Formula & Symmetry & Case & Theory & Remark & κ_L ∥ a (within one 100 nm grain) [W/mK] & Grain-interior phonon thermal conductivity parallel to b at 100 nm grain size [W/mK] & κ_L along c in a single 100 nm grain [W/mK] \\
\hline
triclinic Al₄Ba₃O₉ & P-1 & T = 300 K & DFT-r2SCAN & - & 1.6 & 1.9 & 2.1 \\
rhombohedral CaRb₄Br₆ & R-3c & T = 300 K & r2SCAN+rVV10 & - & 0.31 & 0.31 & 0.44 \\
Bi2CoSnO6 & P21/c & at 300 K & r2SCAN+U & - & 1.2 & 1.2 & 1.4 \\
orthorhombic Ni₃Cs₄F₁₀ & Cmce & T = 300 K & r2SCAN+U & - & 1.0 & 0.59 & 0.99 \\
orthorhombic Y₇LuO₁₂ & I2₁2₁2₁ & T = 600 K & DFT-r2SCAN & - & 3.4 & 3.4 & 3.3 \\
tetragonal SnMgAg₂Te₄ & I-42m & T = 300 K & r2SCAN+rVV10 & - & 0.79 & 0.79 & 0.56 \\
tetragonal TaCuAg₂Te₄ & P-42m & T = 300 K & r2SCAN+rVV10 & - & 1.2 & 1.2 & 1.6 \\
Sc4Te5S & C2/m & at 600 K & r2SCAN+rVV10 & metallic, and in good metals electrons carry most of the heat; the lattice part leaves out scattering by electrons, so may be too high & 0.85 & 1.5 & 0.64 \\
Mg2SeS & I-42d & at 300 K & DFT-r2SCAN & - & 7.0 & 7.0 & 6.8 \\
orthorhombic Al₂BaSe₂S₂ & Cccm & T = 600 K & r2SCAN+rVV10 & - & 1.7 & 1.0 & 0.70 \\
orthorhombic Ta₂Ca₃O₈ & Cmce & T = 600 K & DFT-r2SCAN & - & 2.3 & 1.6 & 2.0 \\
Mg2Si2As3P & C2 & at 300 K & DFT-r2SCAN & - & 6.5 & 7.0 & 6.7 \\
orthorhombic VSrO₃Cl & Pnma & T = 300 K & DFT-r2SCAN & - & 1.2 & 4.1 & 1.3 \\
orthorhombic GaPrO₃ & Pnma & T = 300 K & DFT-r2SCAN & - & 3.6 & 3.9 & 4.1 \\
InGeO3 & P-31m & at 300 K & DFT-r2SCAN & - & 9.3 & 9.3 & 4.9 \\
monoclinic NbDyO₄ & C2/c & T = 600 K & DFT-r2SCAN & - & 2.5 & 2.0 & 2.6 \\
monoclinic Zn₂CuF₆ & P2₁/c & T = 300 K & DFT-r2SCAN & - & 3.2 & 1.6 & 2.8 \\
Zr3Ni4Bi2Sb2 & I-42m & at 300 K & DFT-r2SCAN & - & 3.7 & 3.7 & 3.0 \\
monoclinic SrMg₃P₄O₁₄ & P2₁/c & T = 300 K & DFT-r2SCAN & - & 2.7 & 2.3 & 2.8 \\
monoclinic LaAu₂S₄O₁₆ & C2/m & T = 600 K & DFT-r2SCAN & - & 0.76 & 1.6 & 0.75 \\
monoclinic Ba₂YbB₂O₆Cl & P2₁/m & T = 600 K & DFT-r2SCAN & - & 1.0 & 1.0 & 0.70 \\
orthorhombic GaLi₅O₄ & Pbca & T = 600 K & DFT-r2SCAN & - & 2.9 & 2.7 & 2.6 \\
scheelite-type YbLiF₄ & - & T = 300 K & DFT-r2SCAN & - & 3.3 & 3.3 & 4.1 \\
orthorhombic AlLaBa₂Te₅ & Cmc2₁ & T = 300 K & r2SCAN+rVV10 & - & 1.8 & 0.41 & 0.64 \\
MgIn2O4 & Imma & at 300 K & DFT-r2SCAN & - & 8.7 & 9.4 & 7.0 \\
monoclinic ScMnY₂S₆ & P2₁/c & T = 600 K & DFT-r2SCAN & - & 0.94 & 1.1 & 1.1 \\
monoclinic PdNiAg₂O₄ & P2/m & T = 300 K & r2SCAN+U & - & 10 & 16 & 13 \\
PdSnSe3 & C2/m & at 300 K & r2SCAN+rVV10 & - & 0.72 & 10 & 0.59 \\
monoclinic TiZn₂F₈ & C2/m & T = 300 K & DFT-r2SCAN & - & 2.2 & 3.1 & 2.3 \\
trigonal SnLaSbO₆ & P312 & T = 600 K & DFT-r2SCAN & - & 3.7 & 3.7 & 2.6 \\
tetragonal AuFeO₄ & I4₁md & T = 600 K & r2SCAN+U & - & 4.9 & 4.9 & 5.1 \\
GeS & P63mc & at 600 K & r2SCAN+rVV10 & - & 2.5 & 2.5 & 0.65 \\